Zr₄AlInN₂ (P6̄m2, no. 187) by DFT-PBEsol => electronic density of states near the Fermi level (within about 0.2 eV) 0.385 states/eV per atom
ordered Si₀.₅Ge₀.₅ (Cm, no. 8), at the lattice parameters of SiSn by DFT-PBEsol (remark: doubtful) => electronic density of states near the Fermi level (within about 0.2 eV) 0.046 states/eV per atom
cubic ScN, (001) biaxial strain, ε = -3% by DFT-PBE => electronic density of states near the Fermi level (within about 0.2 eV) 0.029 states/eV per atom, E_strain 31.72 meV per atom, average in-plane normal stress (+ tensile, − compressive) -15.87 GPa
SnMoS3Se (P3m1) by DFT-PBEsol (remark: doubtful) => electronic density of states near the Fermi level (within about 0.2 eV) 0.188 states/eV per atom
PtCoSi₄ (R3̄m, no. 166) by LAK => electronic density of states near the Fermi level (within about 0.2 eV) 0.179 states/eV per atom
Mg₄MoN₄ (P4̄3m, no. 215) by DFT-PBEsol => electronic density of states near the Fermi level (within about 0.2 eV) 0.568 states/eV per atom, spin polarisation in the vicinity of the Fermi level 49.40 %
RuIr (R-3m) by DFT-PBE => electronic density of states near the Fermi level (within about 0.2 eV) 0.940 states/eV per atom, mean carrier speed at the Fermi energy 6.754 10⁵ m/s
TiTa (Cmmm, no. 65) by PBEsol+SOC => electronic density of states near the Fermi level (within about 0.2 eV) 1.771 states/eV per atom, mean carrier speed at the Fermi energy 3.349 10⁵ m/s
C15 ZrMo₂ by DFT-PBE => electronic density of states near the Fermi level (within about 0.2 eV) 0.569 states/eV per atom
MoRu₄ (P6̄m2, no. 187), (0001) biaxial strain, ε = +1% by DFT-PBEsol => electronic density of states near the Fermi level (within about 0.2 eV) 0.946 states/eV per atom, E_strain 5.237 meV per atom, average in-plane normal stress (+ tensile, − compressive) 6.156 GPa
rutile IrO₂, under uniaxial strain of -2% in the [110] direction by r2SCAN+SOC => electronic density of states near the Fermi level (within about 0.2 eV) 0.444 states/eV per atom, E_strain 6.464 meV per atom, σ (uniaxial, tension positive) -9.882 GPa
TaWReP₃ (Cm, no. 8) by WC => electronic density of states near the Fermi level (within about 0.2 eV) 0.407 states/eV per atom